First-principles data

CsCl-type RuSi (space group Pm-3m), element: Ru by r²SCAN, calibrated → isomer shift of ⁹⁹Ru -0.45 mm/s